DFT results

With DFT-r2SCAN, we obtain for Tl2HgSnS4 (space group I-42m) a formation energy from the elements of -0.43 eV/atom. With r2SCAN+U, we obtain for Mn2VO3(PO4) (space group Cm) a formation energy from the elements of -2.41 eV/atom. With DFT-r2SCAN, we obtain for Li5AlH8 (space group Cmmm) a formation energy from the elements of -0.36 eV/atom. With DFT-r2SCAN, we obtain for CsLiSO3·2H2O (space group Cm) a formation energy from the elements of -1.48 eV/atom. With DFT-r2SCAN, we obtain for ZrNiGe (space group Pnma) a formation energy from the elements of -0.82 eV/atom. Calculations on Co4Ga3Ge (space group R3) with DFT-r2SCAN yield a formation energy from the elements of -0.11 eV/atom. With DFT-r2SCAN, we obtain for chalcopyrite-type CuPN2 a formation energy from the elements of -0.27 eV/atom. Calculations on Li2SrSnSe4 (space group I-42m) with r2SCAN+rVV10 yield a formation energy from the elements of -1.32 eV/atom. With r2SCAN+rVV10, we obtain for ZnInSbTe (space group R3m) a formation energy from the elements of -0.32 eV/atom. Calculations on K4CoMo3O12 (space group P-1) with r2SCAN+U yield a formation energy from the elements of -2.08 eV/atom. With r2SCAN+rVV10, we obtain for LaAg2Bi2 (space group P4/nmm) a formation energy from the elements of -0.33 eV/atom. With DFT-r2SCAN, we obtain for Pt3In4 (space group R-3m) a formation energy from the elements of -0.56 eV/atom. With DFT-r2SCAN, we obtain for Mn23C6 (space group Fm-3m) a formation energy from the elements of 0.02 eV/atom. Calculations on Ti2As (space group I4/mmm) with DFT-r2SCAN yield a formation energy from the elements of -0.93 eV/atom. With DFT-r2SCAN, we obtain for Ta3Pd7Au2 (space group I4/mmm) a formation energy from the elements of -0.39 eV/atom. With DFT-r2SCAN, we obtain for CaMg2Sb2 (space group P-3m1) a formation energy from the elements of -0.89 eV/atom. With r2SCAN+rVV10, we obtain for CuCdGaS3 (space group I-42d) a formation energy from the elements of -0.71 eV/atom. Calculations on TiNbIr2 (space group I4/mmm) with DFT-r2SCAN yield a formation energy from the elements of -0.71 eV/atom. With DFT-r2SCAN, we obtain for tetragonal Ba2MgSi2O7 a formation energy from the elements of -3.22 eV/atom. With DFT-r2SCAN, we obtain for Zr2SbP (space group P6_3/mmc) a formation energy from the elements of -1.29 eV/atom. Calculations on Mn3Co4Al (space group Im-3m) with DFT-r2SCAN yield a formation energy from the elements of -0.23 eV/atom. With r2SCAN+rVV10, we obtain for Sc2PtSn (space group P21/m) a formation energy from the elements of -1.05 eV/atom. With DFT-r2SCAN, we obtain for ZnBe3Se4 (space group P-43m) a formation energy from the elements of -0.89 eV/atom. With r2SCAN+rVV10, we obtain for Ba2CuO2Br (space group R-3m) a formation energy from the elements of -2.28 eV/atom. With r2SCAN+U, we obtain for GeVO4 (space group I4_1md) a formation energy from the elements of -2.20 eV/atom. Calculations on AgCu3Se3 (space group R-3) with DFT-r2SCAN yield a formation energy from the elements of -0.15 eV/atom. Calculations on Ruddlesden–Popper Sr4V3O10 with DFT-r2SCAN yield a formation energy from the elements of -3.04 eV/atom. Calculations on CrIn4 (space group Im-3m) with DFT-r2SCAN yield a formation energy from the elements of 0.01 eV/atom. Calculations on Lu3HgN (space group Pm-3m) with DFT-r2SCAN yield a formation energy from the elements of -1.10 eV/atom. Calculations on RbCoCrF6 (space group C2/m) with r2SCAN+U yield a formation energy from the elements of -2.86 eV/atom. Calculations on CaFeOSe (space group Cmc2_1) with DFT-r2SCAN yield a formation energy from the elements of -1.83 eV/atom. With DFT-r2SCAN, we obtain for pyrochlore Ca2Ru2O7 a formation energy from the elements of -1.97 eV/atom.